Within DFT-r2SCAN, LaTiIr2Ga (I-4m2) is found to have a quadrupole coupling size (Ti) of 5.39 MHz, a highest NQR line (Ti) of 1.16 MHz, a field gradient Vzz (Ga) of 0.80 ×10²¹ V/m², a field gradient's asymmetry (Ga) of 0.00, a quadrupole coupling size (Ga) of 3.30 MHz and a highest NQR line (Ga) of 1.65 MHz.
Within DFT-r2SCAN, Sr₂InTaO₆ (C2/m, no. 12) is found to have a quadrupole coupling size (In) of 23.8 MHz, a highest NQR line (In) of 3.89 MHz, a field gradient Vzz (Ta) of 3.06 ×10²¹ V/m², a field gradient's asymmetry (Ta) of 0.82, a quadrupole coupling size (Ta) of 234 MHz and a highest NQR line (Ta) of 46.6 MHz.
Ca2Mg6Ge3 (P-62m) was studied in DFT-r2SCAN, where its quadrupole coupling size (Ge) equals 21.4 MHz and its highest NQR line (Ge) equals 3.46 MHz.
Li₄BiCuO₆ (C2, no. 5) was studied in DFT-r2SCAN, where its quadrupole coupling size (Cu) equals 0.553 MHz and its highest NQR line (Cu) equals 0.277 MHz.
Within DFT-r2SCAN, BaCaGa₃ (Cmcm, no. 63) is found to have a quadrupole coupling size (Ca) of 0.980 MHz and a highest NQR line (Ca) of 0.197 MHz.
Within DFT-r2SCAN, La₂Co (R3̄m, no. 166) is found to have a quadrupole coupling size (Co) of 11.5 MHz and a highest NQR line (Co) of 2.46 MHz.
Within DFT-r2SCAN, ScMn₂BC (Cmcm, no. 63) is found to have a quadrupole coupling size (Mn) of 29.7 MHz, a highest NQR line (Mn) of 8.57 MHz, a field gradient Vzz (B) of 0.82 ×10²¹ V/m², a field gradient's asymmetry (B) of 0.31, a quadrupole coupling size (B) of 0.809 MHz and a highest NQR line (B) of 0.411 MHz.
Within DFT-r2SCAN, BaPd₆As₂ (P4/mmm, no. 123) is found to have a quadrupole coupling size (As) of 10.1 MHz and a highest NQR line (As) of 5.05 MHz.